Calculated properties

- In2Ga3AlAs6 in #21, under biaxial strain of +3% in the (001) plane: GW (G₀W₀@HSE06) theoretical direct band gap 0.892 eV
- MnCo3 in #194: optB88-vdW (remark: doubtful: it includes the strain energy of another functional's geometry) total energy with respect to the R-3m structure 10.30 meV per atom